Calculated properties

| formula | space group | system | theory | relative coherence contribution to the lattice thermal conductivity at 300 K (BTE, machine-learned potential) [%] | proportion of heat-carrying phonon scattering due to 4-phonon interactions at 300 K (Peierls-Boltzmann equation, machine-learning force field) [%] | phonon mean free path at 50% cumulative lattice thermal conductivity at 300 K (BTE, machine-learning potential) [nm] | κ_ph(300 K) along a from Boltzmann transport with a machine-learned force field [W/(m K)] | lattice thermal conductivity κ_b at 300 K from BTE calculations with an ML potential [W/(m K)] | c-axis phonon thermal conductivity κ_ph at T = 300 K (Boltzmann transport equation, MLFF) [W/(m K)] | measured |
|---|---|---|---|---|---|---|---|---|---|---|
| β-GaN | - | temperature: 300 | Boltzmann equation in PET-MAD, on a structure that the potential relaxed and DFT didn't | 0.98 | 6.6 | 264.0 | 219.91 | 219.91 | 219.91 | GaN (P63mc): thermal conductivity 2 W/(cm K), or 200 W/(m K) (single crystal, 1e+18 carriers per cm³, in the basal plane, 298 K, n-type, laser flash), thermal conductivity 2 W/(cm K) (single crystal, 1e+18 carriers per cm³, along c, 298 K, n-type, laser flash) |
| AcLaAs2 | P4/mmm | temperature: 300 | Boltzmann equation in PET-MAD, on a structure that the potential relaxed and DFT didn't | 0.34 | 14.4 | 39.3 | 8.88 | 8.88 | 8.62 | - |
| Ni3Hg2TeO8 | P4_332 | temperature: 300 | Boltzmann equation in PET-OMat, on a structure that the potential relaxed and DFT didn't | 39.11 | 5.6 | 12.6 | 1.14 | 1.14 | 1.14 | - |
| monoclinic AlGaO3 | - | temperature: 300 | Boltzmann equation in PET-MAD, on a structure that the potential relaxed and DFT didn't | 1.27 | 3.8 | 56.9 | 18.23 | 32.92 | 22.27 | - |
| HfZnN2 | P3m1 | temperature: 300 | Boltzmann equation in PET-MAD, on a structure that the potential relaxed and DFT didn't | 1.70 | 6.8 | 59.6 | 12.30 | 12.30 | 9.82 | - |
| PbCdP8 | P4/nmm | temperature: 300 | Boltzmann equation in PET-MAD, on a structure that the potential relaxed and DFT didn't | 5.93 | 9.2 | 11.1 | 2.69 | 2.69 | 0.79 | - |
| SrCs2GeO4 | P2_1/c | temperature: 300 | Boltzmann equation in PET-MAD, on a structure that the potential relaxed and DFT didn't | 34.39 | 10.7 | 10.1 | 0.74 | 0.74 | 0.80 | - |
| WZnSiN4 | I-4 | temperature: 300 | Boltzmann equation in PET-MAD, on a structure that the potential relaxed and DFT didn't | 0.35 | 4.7 | 125.1 | 22.45 | 22.45 | 38.77 | - |
| VCrKO3F3 | P2_12_12_1 | temperature: 300 | Boltzmann equation in PET-OMat, on a structure that the potential relaxed and DFT didn't | 35.47 | 9.7 | 2.6 | 1.37 | 1.71 | 1.03 | - |
| BiInRb3As | Ima2 | temperature: 300 | Boltzmann equation in PET-MAD, on a structure that the potential relaxed and DFT didn't | 28.41 | 24.4 | 5.7 | 0.41 | 0.22 | 0.25 | - |
| ZnMg4S5 | I-4m2 | temperature: 300, grain: 20 | Boltzmann equation in PET-MAD, on a structure that the potential relaxed and DFT didn't | 0.99 | 9.0 | 67.9 | 21.43 | 21.43 | 12.41 | - |
| Li2CuTaS4 | P-42m | temperature: 300 | Boltzmann equation in PET-MAD, on a structure that the potential relaxed and DFT didn't | 2.22 | 18.4 | 50.9 | 2.37 | 2.37 | 8.56 | - |
| Cs2PbGe | P-42c | temperature: 300 | Boltzmann equation in PET-MAD, on a structure that the potential relaxed and DFT didn't | 47.48 | 11.7 | 21.6 | 0.18 | 0.18 | 0.15 | - |
| V2O5 | C2/m | temperature: 300 | Boltzmann equation in PET-MAD, on a structure that the potential relaxed and DFT didn't | 7.46 | 15.8 | 12.9 | 4.24 | 8.05 | 1.86 | V2O5 (Pmmn): thermal conductivity 4.4 W/(m K) (298 K) |
| Sn2La2O7 | Fd-3m | temperature: 300 | Boltzmann equation in PET-MAD, on a structure that the potential relaxed and DFT didn't | 8.00 | 10.0 | 49.9 | 5.88 | 5.88 | 5.88 | - |
| ZnHgTe2 | I-42d | temperature: 300 | Boltzmann equation in PET-MAD, on a structure that the potential relaxed and DFT didn't | 5.00 | 26.0 | 102.3 | 1.71 | 1.71 | 1.64 | - |
| Pt2KS3 | R-3m | temperature: 300 | Boltzmann equation in PET-MAD, on a structure that the potential relaxed and DFT didn't | 4.30 | 7.7 | 33.5 | 4.05 | 4.05 | 0.65 | - |
| ZnMgO2 | P3m1 | temperature: 300, grain: 20 | Boltzmann equation in PET-MAD, on a structure that the potential relaxed and DFT didn't | 0.25 | 6.8 | 72.5 | 49.21 | 49.21 | 37.83 | - |
| MgS | Fm-3m | temperature: 300, grain: 20 | Boltzmann equation in PET-MAD, on a structure that the potential relaxed and DFT didn't | 1.01 | 20.4 | 19.2 | 17.76 | 17.76 | 17.76 | - |
| BiSrK | P6_3/mmc | temperature: 300 | Boltzmann equation in PET-MAD, on a structure that the potential relaxed and DFT didn't | 4.37 | 10.5 | 15.6 | 1.75 | 1.75 | 2.12 | - |
| Tl2In3Ga3Te14 | I-4 | temperature: 300 | Boltzmann equation in PET-MAD, on a structure that the potential relaxed and DFT didn't | 34.94 | 19.6 | 8.6 | 0.29 | 0.29 | 0.40 | - |
| AlGaTeO6 | Cmmm | temperature: 300 | Boltzmann equation in PET-MAD, on a structure that the potential relaxed and DFT didn't | 1.70 | 2.7 | 66.2 | 22.87 | 21.24 | 26.00 | - |
| CeBaAs2 | Fd-3m | temperature: 300 | Boltzmann equation in PET-OMat, on a structure that the potential relaxed and DFT didn't | 6.47 | 9.3 | 32.9 | 5.67 | 5.67 | 5.67 | - |
| AgAlTe2 | I-42d | temperature: 300 | Boltzmann equation in PET-MAD, on a structure that the potential relaxed and DFT didn't | 3.25 | 21.6 | 94.3 | 2.44 | 2.44 | 2.29 | - |
| Al6Tl4K4Si6O24ClF | P23 | temperature: 300 | Boltzmann equation in PET-MAD, on a structure that the potential relaxed and DFT didn't | 50.06 | 9.3 | 2.3 | 1.17 | 1.17 | 1.17 | - |
| La2AsP | R-3m | temperature: 300 | Boltzmann equation in PET-MAD, on a structure that the potential relaxed and DFT didn't | 0.78 | 7.9 | 40.9 | 8.85 | 8.85 | 10.67 | - |
| RbGaGe10Si6 | F-43m | temperature: 300 | Boltzmann equation in PET-MAD, on a structure that the potential relaxed and DFT didn't | 2.75 | 10.7 | 174.9 | 5.14 | 5.14 | 5.14 | - |
| In2ZnGeN4 | Pmn2_1 | temperature: 300, grain: 20 | Boltzmann equation in PET-MAD, on a structure that the potential relaxed and DFT didn't | 0.00 | 4.0 | 263.8 | 33.73 | 35.64 | 37.42 | - |
| VMg4O5 | C2/m | temperature: 300 | Boltzmann equation in PET-OMat, on a structure that the potential relaxed and DFT didn't | 3.21 | 8.9 | 27.3 | 20.06 | 23.71 | 17.72 | - |
| BN | P6_3/mmc | temperature: 300, grain: 20 | Boltzmann equation in PET-OMAD, on a structure that the potential relaxed and DFT didn't | 0.00 | 8.0 | 82.0 | 299.11 | 299.11 | 3.21 | BN (hexagonal, P63/mmc): thermal conductivity 390 W/(m K) (in the basal plane, 298 K, bulk), thermal conductivity 3 W/(m K) (along c, approximate value) |
| Ga4ZnK6Ge17Si12 | F-43m | temperature: 300 | Boltzmann equation in PET-MAD, on a structure that the potential relaxed and DFT didn't | 26.11 | 6.4 | 6.3 | 0.76 | 0.76 | 0.76 | - |
| ZnGeN2 | P-4m2 | temperature: 300 | Boltzmann equation in PET-MAD, on a structure that the potential relaxed and DFT didn't | 0.13 | 3.3 | 213.5 | 75.82 | 75.82 | 63.90 | - |